Computed values

crystal & symmetry & functional & static ε$_{r}$ \\
\hline
Y$_{2}$GeO$_{5}$ & C2/c, No. 15 & r2SCAN & 11.6 \\
Rb$_{2}$TiF$_{6}$ & P6$_{3}$mc, No. 186 & r2SCAN & 6.6 \\